Calculated properties

compound & space group & theory & remark & enthalpy of mixing ΔH$_{mix}$ with respect to pure Im$\bar{3}$m vanadium and Im$\bar{3}$m zirconium [meV/atom] \\
\hline
Zr3V & Fm-3m & PBE & doubtful: the cell and its end members may not have kept one structure & 107.7 \\